{"formula": "Ir", "sg": "Fm-3m", "case": "free-standing 0.77 nm thick (100) film, 4 atomic layers, with 6.7 Cl atoms/nm² adsorbed in an ordered layer on the top face", "xc": "r2SCAN meta-GGA", "perpendicular offset Δz of Cl above the highest-lying atom of the film [Å]": 1.92, "shortest Cl–Ir adsorbate–substrate distance [Å]": 2.38}
{"formula": "tantalum (Ta)", "sg": "Im3̄m, cubic", "case": "free-standing (110) slab, 1.17 nm thick,, 5-atomic-layer slab, ordered Cl adsorption on the top side at a coverage of 6.5 × 10¹⁴ atoms/cm²", "xc": "r2SCAN meta-GGA", "perpendicular offset Δz of Cl above the highest-lying atom of the film [Å]": 1.84, "shortest Cl–Ta adsorbate–substrate distance [Å]": 2.57}
{"formula": "nickel disilicide (NiSi₂)", "sg": "Fm3̄m, cubic", "case": "free-standing (111) slab, 0.62 nm thick,, slab of 6 atomic layers cleaved to leave Si 0.78 Å above the underlying Ni plane on each face, upper face carrying an ordered array of 8 Cl adatoms per nm²", "xc": "r2SCAN meta-GGA", "perpendicular offset Δz of Cl above the highest-lying atom of the film [Å]": 2.05, "shortest Cl–Si adsorbate–substrate distance [Å]": 2.05}
{"formula": "molybdenum phosphide (MoP)", "sg": "P6̄m2, hexagonal", "case": "free-standing (101̄0) slab, 1.12 nm thick,, asymmetric slab of 8 atomic layers, ordered Cl adlayer (9.7 atoms/nm²) on the P-terminated top surface", "xc": "r2SCAN meta-GGA", "perpendicular offset Δz of Cl above the highest-lying atom of the film [Å]": 2.04, "shortest Cl–P adsorbate–substrate distance [Å]": 2.04}